Simulation summary

Au4 Bi12 Cs1 (Im-3, #204) | r2SCAN+rVV10 | ρ 10.81 g/cm^3 | energy relative to the most stable decomposition products 6 meV/atom | energy of cohesion 2.81 eV/atom | DOS at E_F 0.39 per eV per atom
O9 Sb2 Si3 (P6_3/m, #176) | r2SCAN+D4 | ρ 4.15 g/cm^3 | energy relative to the most stable decomposition products -6 meV/atom
Er2 In3 Mg3 (Pmmm, #47) | r2SCAN+rVV10 | ρ 6.71 g/cm^3 | energy relative to the most stable decomposition products 22 meV/atom | DOS at E_F 0.41 per eV per atom
Mg4 S1 Te3 (Pmm2, #25) | r²SCAN | ρ 3.47 g/cm^3 | energy relative to the most stable decomposition products 39 meV/atom | energy of cohesion 3.25 eV/atom
Co1 S1 Sb1 (P2_13, #198) | r2SCAN+rVV10 | ρ 7.21 g/cm^3 | energy of cohesion 4.01 eV/atom; vs experiment: density = 7.08 g/cm³ (ullmannite type, high-pressure modification, 298 K, X-ray density)
Hf2 N1 Zn1 (P6_3/mmc, #194) | r²SCAN | ρ 11.69 g/cm^3 | energy relative to the most stable decomposition products 94 meV/atom | energy of cohesion 5.84 eV/atom | DOS at E_F 0.37 per eV per atom
Ni1 Sc1 (Pm-3m, #221) | GGA-PBEsol | ρ 5.66 g/cm^3 | energy relative to the most stable decomposition products -48 meV/atom | DOS at E_F 0.67 per eV per atom
B1 LuTe | r2SCAN+rVV10 | ρ 9.35 g/cm^3 | energy relative to the most stable decomposition products 68 meV/atom | energy of cohesion 4.81 eV/atom | DOS at E_F 0.53 per eV per atom
Ba5 Ir4 Mg1 O18 (P1, #1) | r²SCAN | ρ 6.98 g/cm^3 | energy relative to the most stable decomposition products 80 meV/atom | energy of cohesion 5.08 eV/atom
F32 Ge7 In1 (I-43m, #217) | optB86b-vdW | ρ 3.24 g/cm^3 | energy relative to the most stable decomposition products 65 meV/atom | DOS at E_F 0.54 per eV per atom
C1 Co14 Pd2 Si16 (P1, #1), NM calculation | r²SCAN | ρ 6.41 g/cm^3 | energy of cohesion 5.08 eV/atom | DOS at E_F 0.179 per eV per atom
Ga1 O4 Ru1 (P2/c, #13) | r²SCAN | ρ 6.39 g/cm^3 | energy relative to the most stable decomposition products 20 meV/atom | energy of cohesion 4.87 eV/atom